HSE06 hybrid DFT gives a substitutional Ti impurity at the Zr site paired with a substitutional N impurity at the O site (TiZr–NO) in monoclinic ZrO₂ (charge +2, spin 1/2, on the O site with 3 Zr at a mean 2.09 Å, about C1 symmetry, nucleus: O with 3 Zr at 2.05 to 2.14 Å, 2.83 Å from the atom with the most spin) a principal component of A(¹⁷O) with the smallest absolute value of -2.27 MHz, a ¹⁷O A-tensor eigenvalue of intermediate magnitude of -2.31 MHz, a largest-magnitude principal value of the ¹⁷O hyperfine tensor of -10.5 MHz and a core correction A1c to the ¹⁷O Fermi-contact hyperfine coupling of 2.03 MHz.